Calculated properties

PBEsol on r²SCAN geometries gives Si migration by the vacancy mechanism in NbC (space group Fm-3m) (on C's site, paired with a vacancy of C) (remark: not checked against measurements; the ideal crystal is unstable in this method; activation energies built on it missed their lab check) a migration barrier in all three dimensions of 2.42 eV and an energy of the highest solute–vacancy exchange transition state above the lowest-energy solute–vacancy pair of 2.42 eV. PBEsol on r²SCAN geometries predicts that Au migration by the interstitial mechanism in W2C (space group P-31m) (remark: not checked against measurements) has an E_m in the (001) plane of 1.51 eV, a migration barrier in all three dimensions of 2.80 eV and a solution energy at the highest saddle point, relative to bulk Au of 7.42 eV. GGA-PBEsol predicts that vacancy-assisted diffusion of substitutional phosphorus on tellurium sites in zinc-blende cadmium telluride (space group F-43m) (path: the lowest for long-range travel, charge +1) (remark: not checked against measurements) has a migration energy ΔE_m of 1.64 eV, a volume of migration, defined as +∂E_m/∂p of -26.9 Å^3, a lowest slope of migration energy vs. tensile biaxial strain in the (001) plane among hop orientations of -35 meV/%, a strain derivative of the migration barrier for biaxial strain in the (001) plane (tensile positive), maximum over orientations of 173 meV/%, a min. dE_m/dε over orientations (uniaxial stress ∥ [110], tensile ε > 0) of -21 meV/% and a highest change in migration barrier per unit tensile strain over all orientations, uniaxial stress along [110] of 92 meV/%. RPBE on r²SCAN geometries gives Pt_i diffusion in Ta4N5 (space group I4/m) (remark: not checked against measurements) an E_m along [001] of 4.02 eV, an upper limit on the migration energy for diffusion in all three dimensions of 4.03 eV and a solution energy at the highest saddle point, relative to bulk Pt of 8.64 eV. GGA-PBEsol predicts that vacancy-assisted diffusion of substitutional zirconium on yttrium sites in cubic yttrium oxide (path: the lowest for long-range travel, charge -2) (remark: not checked against measurements) has a migration energy ΔE_m of 3.28 eV. r²SCAN gives Mg_i diffusion in zinc-blende ZnS (path: the lowest for long-range travel, charge +2) (remark: not checked against measurements) a migration energy ΔE_m of 0.91 eV. RPBE on r²SCAN geometries gives scandium diffusion by exchange with a vacancy in Os (osmium) (space group P63/mmc) (substitutional on the Os site, paired with V_Os) (remark: not checked against measurements) an E_m in the (001) plane of 2.91 eV, an upper limit on the migration energy for diffusion in all three dimensions of 3.02 eV, an energy of the highest solute–vacancy exchange transition state above the lowest-energy solute–vacancy pair of 1.04 eV and an E_b(solute–vacancy), with E_b > 0 for attraction of 0.37 eV. PBEsol on r²SCAN geometries gives scandium diffusion by exchange with a vacancy in TiSi (titanium monosilicide) (space group Pnma) (substituting for Ti, with an Ti vacancy partner, cell setting b < c < a) (remark: not checked against measurements; activation energies built on it missed their lab check) an E_m along [010] of 3.22 eV, an upper limit on the migration energy for diffusion in all three dimensions of 3.69 eV and an energy of the highest solute–vacancy exchange transition state above the lowest-energy solute–vacancy pair of 3.15 eV. optB86b-vdW on r²SCAN geometries predicts that Co_i diffusion in Ni3Si (trinickel silicide) (space group Pm-3m) (remark: not checked against measurements) has an E_m in the (010) plane of 0.28 eV, a migration barrier in all three dimensions of 1.45 eV and a solution energy at the highest saddle point, relative to bulk Co of 3.92 eV. PBEsol on r²SCAN geometries gives Be_i diffusion in W (tungsten) (space group Pm-3n) (remark: not checked against measurements; activation energies built on it missed their lab check) a migration barrier in all three dimensions of 0.33 eV. PBEsol on r²SCAN geometries gives Nb migration by the vacancy mechanism in MoN (space group Pnma) (on Mo's site, paired with a vacancy of Mo, axes b < c < a) (remark: not checked against measurements; the perfect host can distort, which makes this less sure; activation energies built on it missed their lab check) an E_m along [010] of 3.27 eV, an upper limit on the migration energy for diffusion in all three dimensions of 3.27 eV and an energy of the highest solute–vacancy exchange transition state above the lowest-energy solute–vacancy pair of 2.74 eV. PBEsol on r²SCAN geometries gives Be_i diffusion in MoSi2 (molybdenum disilicide) (space group I4/mmm) (remark: not checked against measurements) an E_m in the (001) plane of 2.96 eV and a migration barrier in all three dimensions of 2.98 eV. RPBE on r²SCAN geometries gives lanthanum diffusion by exchange with a vacancy in CuAl2 (copper dialuminide) (space group I4/mcm) (substitutional on the Al site, paired with V_Al) (remark: not checked against measurements; an upper bound; activation energies built on it missed their lab check) an E_m in the (110) plane of 2.00 eV, an upper limit on the migration energy for diffusion in all three dimensions of 2.16 eV and an energy of the highest solute–vacancy exchange transition state above the lowest-energy solute–vacancy pair of 1.67 eV. RPBE predicts that diffusion of the interstitial O along the coincidence interface of Si-terminated CoSi2(111) with β-Si3N4(0001) (commensurate 4:1 interface supercell, rotated 0°, Si3N4 strained -1.2%/-1.2%) (remark: the same calculation in r2SCAN missed its lab check; an idealized interface; depends on the coverage, as the cell is narrow) has an activation energy for migration along [-101] of 2.58 eV, an activation energy for migration along [1-21] of 2.58 eV, a migration barrier along the easiest direction, referenced to bulk of 1.70 eV and a migration barrier in the easiest direction minus the bulk's, plus the segregation energy of -0.47 eV. r²SCAN gives Mo_i diffusion in zinc-blende gallium arsenide (path: the lowest for long-range travel, charge 0) (remark: a change of spin could lower the barrier) a migration energy ΔE_m of 1.24 eV. r²SCAN gives Rh_i diffusion in TiSi2 (titanium disilicide) (space group Cmcm) (b > c > a) (remark: not checked against measurements) an E_m in the (010) plane of 3.16 eV, an upper limit on the migration energy for diffusion in all three dimensions of 4.45 eV and a solution energy at the highest saddle point, relative to bulk Rh of 3.46 eV. PBEsol on r²SCAN geometries predicts that indium diffusion by exchange with a vacancy in Pd2Si (palladium silicide) (space group P-62m) (substitutional on the Pd site, paired with V_Pd) (remark: not checked against measurements; activation energies built on it missed their lab check) has an E_m in the (001) plane of 1.35 eV, an upper limit on the migration energy for diffusion in all three dimensions of 1.76 eV and an energy of the highest solute–vacancy exchange transition state above the lowest-energy solute–vacancy pair of 1.35 eV. PBEsol on r²SCAN geometries gives Cr_i diffusion in Ta4N3 (space group I4/mmm) (defect rock salt, vacancies ordered) (remark: not checked against measurements; a lower path may be missing) a migration barrier in all three dimensions of 2.63 eV and a solution energy at the highest saddle point, relative to bulk Cr of 8.42 eV. RPBE on r²SCAN geometries predicts that Cd_i diffusion in V2N (divanadium nitride) (space group P-31m) (remark: not checked against measurements) has an E_m in the (001) plane of 1.81 eV, a migration barrier in all three dimensions of 2.61 eV and a solution energy at the highest saddle point, relative to bulk Cd of 9.24 eV. r²SCAN gives N_i diffusion in cuprite (cuprous oxide) (path: the lowest for long-range travel, charge +1) (remark: not checked against measurements) a migration energy ΔE_m of 0.98 eV. RPBE predicts that diffusion of V_Ta along the (11-21) twin interface in TaN (WC type) (remark: not checked against measurements) has an activation energy for migration along [1-100] of 2.10 eV, an activation energy for migration along [11-2-6] of 2.10 eV, a migration barrier along the easiest direction, referenced to bulk of 0.39 eV and a migration barrier in the easiest direction minus the bulk's, plus the segregation energy of -0.55 eV. optB86b-vdW on r²SCAN geometries predicts that silicon vacancy diffusion in ZrSi2 (zirconium disilicide) (space group Cmcm) (self-diffusion, lattice parameters c < a < b) (remark: not checked against measurements; activation energies built on it missed their lab check) has an E_m along [001] of 1.13 eV and an upper limit on the migration energy for diffusion in all three dimensions of 1.54 eV. RPBE on r²SCAN geometries gives osmium diffusion by exchange with a vacancy in MoP (molybdenum phosphide) (space group P-6m2) (substitutional on the Mo site, paired with V_Mo) (remark: not checked against measurements; a structure wasn't relaxed in its final electronic state; activation energies built on it missed their lab check) an E_m in the (001) plane of 3.80 eV, an upper limit on the migration energy for diffusion in all three dimensions of 5.27 eV and an energy of the highest solute–vacancy exchange transition state above the lowest-energy solute–vacancy pair of 2.82 eV. PBEsol on r²SCAN geometries predicts that vanadium diffusion by exchange with a vacancy in ZrB2 (zirconium diboride) (space group P6/mmm) (substitutional on the Zr site, paired with V_Zr) (remark: not checked against measurements; activation energies built on it missed their lab check) has an E_m in the (001) plane of 5.80 eV, an upper limit on the migration energy for diffusion in all three dimensions of 8.42 eV and an energy of the highest solute–vacancy exchange transition state above the lowest-energy solute–vacancy pair of 5.38 eV.